We ran ωB97X-D3(BJ) on gaseous SbCl2(NEt2)⁻ (doublet, anion of: dichloro(diethylamido)antimony) and found that its shortest central atom–ligand distance d(Sb–Cl) is 2.605 Å, its maximum Sb–Cl distance (central atom to ligand) is 2.639 Å, its Sb-N internuclear distance is 2.028 Å, its bond angle ∠(Cl–Sb–Cl) is 171 degrees, its Cl-Sb-N bond angle (min.) is 88 degrees and its maximum Cl-Sb-N angle is 91 degrees.